formula, symmetry, system, theory, remark, result
quartz (SiO₂), P3₂21, "Ga incorporated on the Si sublattice paired with Mg incorporated on the Si sublattice, most stable configuration of each charge state", r²SCAN, the pair may not be bound; the supercell may bias an open shell's anisotropy; not checked against measurements, "change in formation energy per unit tensile biaxial strain in the (001) plane for charge state -2 with the Fermi level at the valence band maximum -120 meV/%; rate of change of the formation energy with uniaxial-stress tensile strain along [100], q = -2, Fermi energy at the valence band edge, lowest value over orientations -77 meV/%; maximum strain derivative of the defect formation energy over orientations, uniaxial tension along [100], charge state -2, Fermi level at the VBM -18 meV/%"
monoclinic Ga₂O₃, -, "F incorporated on the O sublattice paired with Fe incorporated on the Ga sublattice, most stable configuration of each charge state", HSE06, the pair may not be bound; the supercell may bias an open shell's anisotropy; not checked against measurements, "change in formation energy per unit tensile biaxial strain in the (001) plane for charge state +2 with the Fermi level at the valence band maximum 5 meV/%; formation energy change per unit tensile strain under [100] uniaxial stress, q = +2, EF at the valence band maximum 48 meV/%"
monoclinic HfO2, P21/c, "In on Hf's site next to Ti on Hf's site, in its lowest form at each charge", HSE06, the pair may not be bound; the supercell may bias an open shell's anisotropy; not checked against measurements, "change in formation energy per unit tensile biaxial strain in the (001) plane for charge state -2 with the Fermi level at the valence band maximum -69 meV/%; formation energy change per unit tensile strain under [100] uniaxial stress, q = -2, EF at the valence band maximum -83 meV/%"